Calculated properties

Ca$_{5}$As$_{4}$ [Cmce] (600 K) was studied in r²SCAN+rVV10, where its a-axis κ$_{ph}$ within one 100 nm crystallite equals 0.95 W/(m K), its phonon thermal conductivity in the b direction inside one 100 nm grain equals 0.90 W/(m K) and its single-grain lattice thermal conductivity κ$_{l}$ (c axis, 100 nm grain) equals 1.1 W/(m K).
MgMnGa4Se8 [P-4] (at 600 K) was studied in r²SCAN+rVV10, where its a-axis κ$_{ph}$ within one 100 nm crystallite equals 1.7 W/(m K), its phonon thermal conductivity in the b direction inside one 100 nm grain equals 1.7 W/(m K) and its single-grain lattice thermal conductivity κ$_{l}$ (c axis, 100 nm grain) equals 2.3 W/(m K).
Within r²SCAN+rVV10, CsRbAuSb [P21/m] (at 300 K) is found to have an a-axis κ$_{ph}$ within one 100 nm crystallite of 0.40 W/(m K), a phonon thermal conductivity in the b direction inside one 100 nm grain of 0.35 W/(m K) and a single-grain lattice thermal conductivity κ$_{l}$ (c axis, 100 nm grain) of 0.42 W/(m K).
SrBiCuSe3 [P21/m] (at 300 K) was studied in r²SCAN+rVV10, where its a-axis κ$_{ph}$ within one 100 nm crystallite equals 0.71 W/(m K), its phonon thermal conductivity in the b direction inside one 100 nm grain equals 1.2 W/(m K) and its single-grain lattice thermal conductivity κ$_{l}$ (c axis, 100 nm grain) equals 0.58 W/(m K).
RbTaWO$_{6}$ [Ima2] (300 K) was studied in DFT-r2SCAN, where its a-axis κ$_{ph}$ within one 100 nm crystallite equals 2.1 W/(m K), its phonon thermal conductivity in the b direction inside one 100 nm grain equals 2.0 W/(m K) and its single-grain lattice thermal conductivity κ$_{l}$ (c axis, 100 nm grain) equals 1.7 W/(m K).
Sr$_{3}$Ga$_{2}$N$_{4}$ [C2/c] (300 K) was studied in DFT-r2SCAN, where its a-axis κ$_{ph}$ within one 100 nm crystallite equals 2.8 W/(m K), its phonon thermal conductivity in the b direction inside one 100 nm grain equals 2.7 W/(m K) and its single-grain lattice thermal conductivity κ$_{l}$ (c axis, 100 nm grain) equals 2.8 W/(m K).
Within DFT-r2SCAN, SrSi7N10 [Pc] (at 600 K) is found to have an a-axis κ$_{ph}$ within one 100 nm crystallite of 2.5 W/(m K), a phonon thermal conductivity in the b direction inside one 100 nm grain of 2.5 W/(m K) and a single-grain lattice thermal conductivity κ$_{l}$ (c axis, 100 nm grain) of 3.3 W/(m K).
Ba$_{2}$InO$_{3}$Cl [P4/nmm] (300 K) was studied in DFT-r2SCAN, where its a-axis κ$_{ph}$ within one 100 nm crystallite equals 2.2 W/(m K), its phonon thermal conductivity in the b direction inside one 100 nm grain equals 2.2 W/(m K) and its single-grain lattice thermal conductivity κ$_{l}$ (c axis, 100 nm grain) equals 0.72 W/(m K).